When CrSi2 in P6422 is calculated with DFT-LDA, the calculated minimum direct band gap is 0.500 eV. In experiments on CrSi2 (P6422), the smallest direct gap is 0.67 eV (optical absorption).
When Zr3S3SeTe2 in Cm (+1.5% biaxial strain in the (001) plane) is calculated with HSE06+D3(BJ), the calculated minimum direct band gap is 1.042 eV.
We ran HSE06 hybrid DFT on Al2GeS in I-42d, No. 122 (-0.5% biaxial strain in the (110) plane) and found that its calculated minimum direct band gap is 2.097 eV, its strain energy Es is 0.505 meV atom⁻¹ and its average in-plane stress (tensile positive) is -0.740 GPa.
We ran HSE06+D3(BJ) on ordered AlSe0.5S0.5 in R3m, No. 160 (on the lattice of Ga2SeS) and found that its calculated minimum direct band gap is 3.116 eV.
We ran r2SCAN meta-GGA on B4PAsSb2 in Pmm2 and found that its calculated minimum direct band gap is 0.398 eV.
We ran GGA-PBEsol on HfO4Sr2 in Pbam, No. 55 (+3% biaxial strain in the (001) plane, other dimensions held) and found that its calculated minimum direct band gap is 3.352 eV.
We ran HSE06 hybrid DFT on Br3CdPZn2 in Pm, No. 6 and found that its calculated minimum direct band gap is 2.569 eV.
We ran HSE06 hybrid DFT on BiMoN3 in Cmcm, No. 63 (-1% biaxial strain in the (001) plane) and found that its calculated minimum direct band gap is 1.815 eV, its strain energy Es is 1.900 meV atom⁻¹ and its average in-plane stress (tensile positive) is -2.188 GPa.